Calculations on LuNiCuZn [No. 160] with PET-OMat-S (machine-learned potential) yield an E_f of -0.3 eV per atom.
Calculations on LaAuGa [No. 44] with vdW-DF-cx (remark: doubtful: it includes the strain energy of another functional's geometry) yield an E_f of -0.8 eV per atom.
With vdW-DF3-opt2, we obtain for RbCsY₂Se₄ [No. 187] (remark: doubtful: it includes the strain energy of another functional's geometry) an E_f of -1.8 eV per atom.
With DFT (r2SCAN), we obtain for HfTi₅Fe₄Ni₂ [No. 139] an E_f of -0.2 eV per atom.
With SevenNet-0 (machine-learned potential), we obtain for NiPtSb₂ [No. 164] an E_f of -0.4 eV per atom.
Calculations on Bi₂SO₆ [No. 15] with DFT-PBEsol yield an E_f of -1.5 eV per atom.
With hybrid DFT (HSE06), we obtain for silver copper sulfide [No. 63] an E_f of -0.2 eV per atom.
With PET-MAD-S 1.6 (machine-learned potential), we obtain for chalcopyrite beryllium silicon nitride [No. 122] an E_f of -1.4 eV per atom.